{"compound": "RhInSb (rhodium indium antimonide)", "space_group": "F-43m, cubic", "method": "r2SCAN", "modulus of rigidity (G) [GPa]": 30.7, "Young's modulus E [GPa]": 84.4, "Poisson coefficient": 0.38, "density [g cm⁻³]": 8.81, "inverse volume compressibility [GPa]": 113, "elastic anisotropy index Aᵁ": 0.05}
{"compound": "Mn₃Fe₃Si₂ (manganese iron silicide)", "space_group": "R3m, rhombohedral", "method": "r2SCAN", "modulus of rigidity (G) [GPa]": 44.3, "Young's modulus E [GPa]": 120, "Poisson coefficient": 0.36, "density [g cm⁻³]": 6.77, "inverse volume compressibility [GPa]": 138, "elastic anisotropy index Aᵁ": 55}
{"compound": "C₆H₄AgNO₂", "space_group": "P2₁/c, monoclinic", "method": "r2SCAN+rVV10", "modulus of rigidity (G) [GPa]": 10.4, "Young's modulus E [GPa]": 28.0, "Poisson coefficient": 0.34, "density [g cm⁻³]": 2.73, "inverse volume compressibility [GPa]": 19.0, "elastic anisotropy index Aᵁ": 45}
{"compound": "Ag₃SnSe₂S₂", "space_group": "C2, monoclinic", "method": "r2SCAN+rVV10", "modulus of rigidity (G) [GPa]": 9.6, "Young's modulus E [GPa]": 27.4, "Poisson coefficient": 0.42, "density [g cm⁻³]": 5.52, "inverse volume compressibility [GPa]": 58.1, "elastic anisotropy index Aᵁ": 2.0}
{"compound": "Co-Ni compound CoNi₃", "space_group": "Pmmm, orthorhombic", "method": "r2SCAN", "modulus of rigidity (G) [GPa]": 104, "Young's modulus E [GPa]": 269, "Poisson coefficient": 0.30, "density [g cm⁻³]": 9.24, "inverse volume compressibility [GPa]": 222, "elastic anisotropy index Aᵁ": 1.4}
{"compound": "Au₂SnSb (gold tin antimonide)", "space_group": "P4/mmm, tetragonal", "method": "r2SCAN", "modulus of rigidity (G) [GPa]": 19.1, "Young's modulus E [GPa]": 53.3, "Poisson coefficient": 0.40, "density [g cm⁻³]": 11.4, "inverse volume compressibility [GPa]": 86.4, "elastic anisotropy index Aᵁ": 11}
{"compound": "Hf₂ZrB₆ (hafnium zirconium boride)", "space_group": "P6/mmm, hexagonal", "method": "r2SCAN", "modulus of rigidity (G) [GPa]": 249, "Young's modulus E [GPa]": 561, "Poisson coefficient": 0.13, "density [g cm⁻³]": 9.45, "inverse volume compressibility [GPa]": 251, "elastic anisotropy index Aᵁ": 0.14}
{"compound": "LaYAsS", "space_group": "R3m, rhombohedral", "method": "r2SCAN+rVV10", "modulus of rigidity (G) [GPa]": 51.2, "Young's modulus E [GPa]": 128, "Poisson coefficient": 0.25, "density [g cm⁻³]": 5.57, "inverse volume compressibility [GPa]": 84.1, "elastic anisotropy index Aᵁ": 1.1}
{"compound": "TmCo₄B (thulium cobalt boride)", "space_group": "P6/mmm, hexagonal", "method": "r2SCAN", "modulus of rigidity (G) [GPa]": 79.7, "Young's modulus E [GPa]": 208, "Poisson coefficient": 0.30, "density [g cm⁻³]": 9.56, "inverse volume compressibility [GPa]": 174, "elastic anisotropy index Aᵁ": 0.08}
{"compound": "Cu2MnSnSeS3", "space_group": "Cm", "method": "r2SCAN", "modulus of rigidity (G) [GPa]": 24.6, "Young's modulus E [GPa]": 66.0, "Poisson coefficient": 0.34, "density [g cm⁻³]": 4.68, "inverse volume compressibility [GPa]": 69.2, "elastic anisotropy index Aᵁ": 0.96}
{"compound": "Sr-Pd-Zn compound SrPd₂Zn₂", "space_group": "I4/mmm, tetragonal", "method": "r2SCAN", "modulus of rigidity (G) [GPa]": 29.9, "Young's modulus E [GPa]": 79.8, "Poisson coefficient": 0.33, "density [g cm⁻³]": 7.27, "inverse volume compressibility [GPa]": 78.5, "elastic anisotropy index Aᵁ": 0.10}
{"compound": "Sr-Ca-Mg-Ag compound SrCaMgAg", "space_group": "F-43m, cubic", "method": "r2SCAN", "modulus of rigidity (G) [GPa]": 9.9, "Young's modulus E [GPa]": 26.5, "Poisson coefficient": 0.34, "density [g cm⁻³]": 3.54, "inverse volume compressibility [GPa]": 26.9, "elastic anisotropy index Aᵁ": 0.06}